| Compound | Symmetry | Case | Method | Remark | ħω_p of the lowest plasmon (most conductive polarisation or polarisation average) [eV] |
|---|---|---|---|---|---|
| LiZn3Ga | No. 63 | - | r2SCAN, for the best-conducting or the mean polarisation | - | 12.45 |
| ScCoGa5 | P4/mmm | - | r2SCAN, for the best-conducting or the mean polarisation | above a zero of ε1 at 1.25 eV that is too damped to count | 15.03 |
| Mg3Pd4Bi | No. 166 | wavelength: 633, thickness: 10 | PBEsol, for the best-conducting or the mean polarisation | above a zero of ε1 at 11.26 eV that is too damped to count | 14.07 |
| Sc7Al3 | Cmmm | wavelength: 800, thickness: 10 | r2SCAN, for the best-conducting or the mean polarisation | above a zero of ε1 at 0.76 eV that is too damped to count | 13.64 |
| Hf3GaO | No. 63 | - | r2SCAN, for the best-conducting or the mean polarisation | above a zero of ε1 at 1.60 eV that is too damped to count | 18.35 |
| CuSn2Sb3 | No. 156 | - | r2SCAN+rVV10, for the best-conducting or the mean polarisation | - | 14.57 |
| Li2AuIn | F-43m | - | r2SCAN, for the best-conducting or the mean polarisation | - | 3.08 |
| rock-salt ThS | - | - | r2SCAN, for the best-conducting or the mean polarisation | above a zero of ε1 at 0.86 eV that is too damped to count | 13.59 |
| ZrNi4Zn | F-43m | - | r2SCAN, for the best-conducting or the mean polarisation | above a zero of ε1 at 0.30 eV that is too damped to count | 14.87 |
| SmZnSn | P63/mmc | - | r2SCAN, for the best-conducting or the mean polarisation | above a zero of ε1 at 0.46 eV that is too damped to count | 13.49 |
| La5Ni2Cu5 | No. 12 | - | r2SCAN, for the best-conducting or the mean polarisation | - | 11.25 |
| Cu5Sn2Te7 | No. 5 | - | r2SCAN+rVV10, for the best-conducting or the mean polarisation | above a zero of ε1 at 0.78 eV that is too damped to count | 15.54 |
| HfTi4N4 | No. 87 | - | r2SCAN, for the best-conducting or the mean polarisation | above a zero of ε1 at 1.07 eV that is too damped to count | 12.48 |
| HfTiIr | No. 74 | - | r2SCAN, for the best-conducting or the mean polarisation | above a zero of ε1 at 0.64 eV that is too damped to count | 15.77 |
| NaCu2Te2 | P-3m1 | wavelength: 633, thickness: 10 | r2SCAN, for the best-conducting or the mean polarisation | - | 2.16 |
| LaIr | No. 194 | - | r2SCAN, for the best-conducting or the mean polarisation | above a zero of ε1 at 0.43 eV that is too damped to count | 9.88 |